DFT results

Q: What does DFT (PBEsol) give for the (10-11) surface of OsPt4 (space group R-3m) (4.8 Å film)?
A: The work function is 5.65 eV.

Task: estimate the DFT (PBEsol) result for a Si substitutional on Sb in CdSbS2Br (space group No. 12) (Si doping level: 16.7%).
Answer: lattice constant a 12.82 Å, lattice constant b 3.875 Å, lattice constant c 9.527 Å, mean distance from the doped site to its 5 nearest neighbours 2.496 Å and change in volume per atom -0.935 %

Task: estimate the DFT (PBEsol) result for CoNiAl2(110) (space group No. 123) (film thickness 8.0 Å).
Answer: surface energy 2.05 J/m2

Q: What does DFT (PBEsol) give for Ti4Al2CN(10-10) (space group No. 164) (film thickness 5.3 Å)?
A: The calculated band gap is 0.00 eV.

Task: estimate the DFT (PBE) result for MgTi2O4 (space group No. 63).
Answer: density 4.373 g/cm³, mean distance to the nearest neighbour 2.041 Å, lattice constant a 2.899 Å, lattice constant b 9.627 Å, lattice constant c 10.02 Å and mean distance from Mg to its 6 nearest neighbours 2.173 Å
Experiment gives MgTi2O4 (spinel, Fd-3m) a density of 4.05 g/cm³ (pycnometry).

Q: What does DFT-LDA give for HfTiN2(110) (space group No. 123) (film thickness 8.7 Å)?
A: The work function is 2.64 eV.

Q: What does AM05 give for Y substituting for Ba in Ba3N (space group P63/mcm) (1 in 18) (remark: doubtful: it includes the strain energy of another functional's geometry)?
A: The substitution energy is -0.28 eV.

Task: estimate the DFT (r2SCAN) result for a (110)-oriented slab of InAs (about 9 Å thick, with antimony in place of the outermost arsenic).
Answer: ionization potential 4.64 eV